Q: What does r²SCAN+rVV10 give for the reaction NiCl* + F* + HCl(g) → NiCl2* + HF(g) at a top Ni atom (originally bonded to 5 F) on NiF2(110) surface (1.20 nm² cell) (remark: not checked against measurements; a state may be metastable)?
A: The ligand uptake energy (negative = exothermic) is -0.06 eV.

Task: estimate the unimolecular rate theory on r²SCAN-D4//PBE0-D3(BJ) result for gaseous F2 (10 Pa in 100 Pa of N2) (remark: the same calculation in ωB97M-V missed its lab check on main-group rates).
Answer: log₁₀ k_uni,tot (s⁻¹), upper bound for one-step decomposition at T = 100 °C -14.1, log₁₀ k_uni,tot (s⁻¹), upper bound for one-step decomposition at T = 200 °C -9.7, log₁₀ k_uni,tot (s⁻¹), upper bound for one-step decomposition at T = 300 °C -6.8, log₁₀ k_uni,tot (s⁻¹), upper bound for one-step decomposition at T = 400 °C -4.8 and lower bound on decomposition temperature T_dec, defined by a total one-step unimolecular rate of 0.01 s⁻¹ 620 °C

Q: What does ωB97M-V//ωB97X-D3(BJ) give for the gas-phase dissociative electron attachment e⁻ + Zr(NHMe)(OMe)3 → Zr(OMe)3⁻ + NHMe (remark: not checked against measurements)?
A: The thermodynamic threshold (T = 0 K) is 3.61 eV.

Q: What does r²SCAN + spin-orbit coupling + Boltzmann transport with a constant mean free path give for BaZnPb in P6_3/mmc (r2SCAN structure) (remark: not checked against measurements)?
A: The orbital MR (B ⊥ I, Bλ = 100 T nm, three-axis average) is 1.7 %, the orbital MR (B ⊥ I, Bλ = 1000 T nm, three-axis average) is 89 %, the longitudinal orbital magnetoresistance Δρ/ρ at Bℓ = 100 T nm, averaged over three axes is 0.12 % and the longitudinal orbital magnetoresistance Δρ/ρ at Bℓ = 1000 T nm, averaged over three axes is 2.3 %.

Task: estimate the HSE06 on r²SCAN+rVV10 geometries result for wurtzite GaN containing 8.33 at.% scandium relative to total cations (stress-free, one quasi-random Ga44Sc4N48 cell, lowest unconstrained path found for polarization reversal in 48 formula units).
Answer: computed band gap (at the transition state) 3.1 eV

Task: estimate the HSE06 on r²SCAN geometries result for an O atom (bonded to 2 In and 1 Ga; 3.69 Å from the defect) at an O vacancy holding one H (charge -1; as H on metal; the missing O was bonded to 2 Ga and 1 Zn; nearest metals Ga at 1.4 Å, Ga at 1.4 Å, Zn at 1.9 Å, Ga at 3.8 Å and In at 3.8 Å) in low-density a-InGaZnO4 model with ρ = 5.24 g·cm⁻³ (remark: such values missed their lab check; a learned potential made the glass; metals trap two of the electrons, and in HSE06 such forms are almost never as stable as charge +1).
Answer: ¹⁷O quadrupole coupling constant (C_Q) 5.52 MHz

Q: What does r²SCAN+rVV10 give for RuCp2 adsorbed on bare Co(0001) (coverage 1.19 per nm², intact) (remark: at best metastable, as a reacted form is lower in r2SCAN+rVV10)?
A: The E_def(surface) is 0.02 eV, the deformation energy of the adsorbate is 0.01 eV, the interaction term of the adsorption energy, with adsorbate and surface in their deformed geometries is -0.87 eV and the adsorption energy contribution from nonlocal vdW correlation is -0.59 eV.

Q: What does ωB97M-V//ωB97X-D3(BJ) give for gaseous SiMe2(OH) (name: hydroxodimethylsilicon) (remark: not checked against measurements)?
A: The vertical ionization potential is 7.22 eV, the adiabatic IP is 6.02 eV, the vertical electron affinity EA_v is 0.35 eV, the AEA is 1.00 eV and the anion vertical electron detachment energy (VEDE) is 1.55 eV.

Task: estimate the ωB97M-V/C-PCM//B3LYP-D4 result for the aqueous reaction H2O2 + SiH(OH)(SiH3)(OSiH3) → H2O + Si(OH)2(SiH3)(OSiH3) (undissociated molecules at 1 mol/L in pure water, no explicit solvent) (remark: checked against only a few measurements).
Answer: ΔG_rxn at 25 °C -447.9 kJ mol⁻¹

Task: estimate the HSE06-D3(BJ)//r²SCAN+rVV10 result for the ligand transfer F* + TiCl4 → Cl* + TiFCl3, which hands Cl to a top Zn atom (originally bonded to 4 F and 1 O; already with 1 Cl in place of as many F) on fluorine-passivated wurtzite ZnO(10-10) with 11.9 fluorine atoms per nm² (1.34 nm² cell) (remark: not checked against measurements; the surface is metastable, as it has a lower form).
Answer: adsorption energy before reaction (negative if bound) -0.75 eV, overall reaction energy, separated reactants to separated products -0.69 eV, energy change from the separated reactants to the products as adsorbed, desorption not included -1.57 eV and desorption energy (E_des) of the gas-phase product 0.87 eV

Task: estimate the harmonic transition-state theory on RPBE//rev-vdW-DF2 result for loss of one Br atom from adsorbed MoOBr3 to the surface, forming MoOBr2* and Br*, on Si-terminated Mo3Si(110) (remark: no saddle, as the path falls straight to the products).
Answer: log10(kf/s⁻¹) at 200 °C 13.0, log10(kf/s⁻¹) at 300 °C 13.1, log10(kf/s⁻¹) at 400 °C 13.1 and log10 of the reverse rate constant in s⁻¹ at 300 °C, per site at unit coverages 8.8

Task: estimate the r²SCAN on r²SCAN+rVV10 geometries result for a C atom (in C7H6O; bonded to H and 2 C; one of 5 alike) of reacted benzaldehyde (inserted into a surface Si-Si bond) on Si(100)-(2×1), with one OH and one H on each dimer, and every OH on the same side of the row (coverage 0.85 per nm²) (remark: other products may be lower).
Answer: net Bader charge of the carbon atom in the ground state -0.06 e, q_Bader(C) with the core hole (hole charge included) -1.25 e, number of electrons gained by the adsorbate on core-hole formation from Bader analysis, which overestimates the charge transfer 0.15 and range of initial-state C 1s core-level shifts among like atoms (max − min) 0.17 eV

Q: What does r²SCAN with HSE06 band edges give for Sc on Si's site in beta-Si3N4 in P63/m (in the growth that favours it most, with chemical potentials relative to the elements of -3.33 eV for Sc and -1.6 eV for Si) (remark: not converged with the cell's size; the defect may not keep this charge in a larger cell; an unsure finite-size correction; not checked against measurements)?
A: The defect formation energy at the valence band maximum (q = -3) is 16.29 eV.

Task: estimate the rev-vdW-DF2 result for Nb substitution at Mo paired with a neighbouring H adatom, free-standing 2D 2H-MoTe2.
Answer: most stable charge state for EF at midgap 0.00 e

Q: What does r²SCAN+rVV10 give for HBr adsorbed on GaN(0001), with NH2 on three in four of the top Ga atoms and NH3 on the rest (coverage 0.95 per nm², reacted: split into Br (unbound) and H (on N), 1 Br-H bond opened) (remark: the slab has an unscreened polarization field)?
A: The adsorption energy contribution from nonlocal vdW correlation is -0.14 eV.

Q: What does ωB97M-V/C-PCM//B3LYP-D4 give for Ge–Sn bond oxidation in GeH2(OH)-SnH3 (GeSn cluster model) by aqueous H2O2 (3 further explicit waters, etchant at 1 mol/L, one-step oxidation) (remark: this method missed its lab check; probably too high, as this functional overestimates saddles with a long O-O bond)?
A: The Gibbs energy of the transition state relative to the separated reactants (Ge-O forms, Sn-O forms, Ge-Sn breaks, O-O breaks and 2 H transfers, 25 °C) is 148.2 kJ/mol.